First-principles data

Formula & Case & Method & Remark & Co 2p3/2 core-level shift with respect to the substrate line [eV] \\
\hline
bare Co(0001) & surface Co atom (bonded to 9 Co, and to Cl of the adsorbate; level with the adsorbate-free surface's top heavy atom; one of 8 alike) beside reacted InCl3 (split into In (on Co) and 3 × Cl (on Co)), coverage 1.19 per nm² & RPBE ΔSCF on r2SCAN+rVV10 geometries & its lab check passed, but had no case like this; other products may be lower; about the mean of a spin-split line & -0.22 \\